DFT results

formula  space group  system  method  remark  result
rearranged form of bare C54-TiSi2(001), after adsorbing 0.6 Cl per nm²  -  reaction Cl(g) → Cl(surface), 1.57 nm² cell  RPBE//r²SCAN+rVV10  not checked against measurements; a rebuilt layer, which a real surface needn't reach  mean reaction energy (from zero up to this coverage) -3.33 eV
clean Mo(110)  -  reaction MoO2Br2 → MoO2Br* + Br* at a full inhibitor layer of acetic acid (bound by AcOH → C2H3O* + O* + ½ H2; 3.9 per nm²), less one molecule per cell,, 1.54 nm² cell  r²SCAN+rVV10  an unconfirmed saddle  reacting Mo-Br distance at the transition state (shorter of two) 3.08 Å; reacting Mo-Br distance at the transition state (longer of two) 3.54 Å; reacting Mo-Mo distance at the transition state 4.23 Å
a-In–Ga–Zn–O with cation ratio In:Ga:Zn = 5:1:6  -  O atom (bonded to 1 In and 3 Zn; 3.76 Å from the defect) at an O vacancy (charge 0; the missing O was bonded to 2 In and 2 Zn; nearest metals In at 1.6 Å, Zn at 1.8 Å, Zn at 2.1 Å, In at 2.3 Å and Ga at 3.7 Å)  r2SCAN meta-GGA  such values missed their lab check; a learned potential made the glass; the sign means little, as η is near 1  quadrupole coupling C_Q of ¹⁷O 1.91 MHz; field-gradient asymmetry η 0.90
a-In–Ga–Zn–O with cation ratio In:Ga:Zn = 2:1:1  -  Zn atom (bonded to 4 O; 3.50 Å from the defect) at interstitial H (charge +1; as a hydroxyl; nearest metals In at 2.6 Å, In at 2.8 Å, Ga at 2.8 Å, In at 2.9 Å and Ga at 3.1 Å)  LAK on r²SCAN geometries  such values missed their lab check; a learned potential made the glass; the sign means little, as η is near 1  quadrupole coupling C_Q of ⁶⁷Zn -20.5 MHz
H₂S on an unpassivated Si(100) wafer surface, p(2×2) with buckled dimers  -  coverage 0.85 per nm², intact  r²SCAN+rVV10  this method missed its lab check; at best metastable, as a reacted form is lower in r2SCAN+rVV10  adsorption energy (negative if bound) -1.01 eV
Cs + Pt system (two neutral atoms in free space)  -  lowest electronic state found  scalar-relativistic r²SCAN  -  highest occupied orbital energy (1.5 Å apart) -3.24 eV; highest occupied orbital energy (1.6 Å apart) -3.33 eV; highest occupied orbital energy (1.8 Å apart) -3.51 eV; highest occupied orbital energy (2 Å apart) -3.73 eV; highest occupied orbital energy (2.2 Å apart) -3.95 eV; highest occupied orbital energy (2.4 Å apart) -4.09 eV
Al₂O₃(0001) (α phase, clean surface)  -  C atom (in C3H5O2; bonded to 2 O and C) of reacted EtCOOH (split into C3H5O2 (on Al) and H (on O)), coverage 0.73 per nm²  r²SCAN ΔSCF on r²SCAN+rVV10 geometries  not checked against measurements; other products may be lower; less sure, as electrons probably drifted into a level that the hole pulls down  core-level C 1s binding-energy shift (relative to C bonded to 2 O and C in gaseous EtCOOH) -1.18 eV; final-state (screening) part of the C 1s shift (relative to C bonded to 2 O and C in gaseous EtCOOH) -1.37 eV
clean Ru(0001)  -  tricarbonyl(2,3-dimethylbutadiene)ruthenium adsorbed on a full inhibitor layer of butylphosphonic acid (bound by BuPO3H2 → PC4H10O3* + ½ H2; 5.7 per nm²), less one molecule per cell,, 1.57 nm² cell  transition-state theory on optB88-vdW//r²SCAN+rVV10  not checked against measurements; the reference layer relaxed to a lower form; with estimated vibrations  log10 of the rate constant of molecular desorption in s⁻¹ (150 °C) 12.3
dissociative ionization of gaseous Cu(NH₂) by electron impact yielding Cu⁺ + NH₂ + 2 e⁻  -  -  r²SCAN-D4//ωB97X-D3(BJ)  not checked against measurements  thermochemical threshold energy at 0 K 10.85 eV
free-OH-terminated a-SiO₂ with 4.1 HF/nm² adsorbed (rearranged structure)  -  1.45 nm² cell  rev-vdW-DF2//r²SCAN+rVV10  a rebuilt layer, which a real surface needn't reach; one patch of a glass that a learned potential made  shift of the vacuum level from the unmodified surface (against the potential deep in the slab) 0.14 eV
pentatitanium trisilicide (Ti₅Si₃)  P6₃/mcm, No. 193  Ru diffusing by the vacancy mechanism, on Ti's site, paired with a vacancy of Ti  RPBE on r²SCAN geometries  the same calculation in r2SCAN missed its lab check  activation energy of diffusion at a fixed vacancy concentration 2.67 eV
amorphous indium-zinc oxide (1:1 In:Zn)  -  In atom (neighbours O at 2.01, 2.08, 2.27 and 2.28 Å; H at 1.87 Å; nearest metal Zn at 2.99 Å; 1.87 Å from the defect) at an O vacancy holding one H (charge +1; as H on metal; the missing O was bonded to 4 In; nearest metals In at 2.1 Å, In at 2.2 Å, In at 2.2 Å, In at 2.4 Å and Zn at 3.5 Å)  r²SCAN ΔSCF  not checked against measurements; a learned potential made the glass; without the cell's charged background, about 0.2 eV higher per unit of positive charge  core-level In 3d binding-energy shift (relative to its element's mean in the defect-free film) 0.17 eV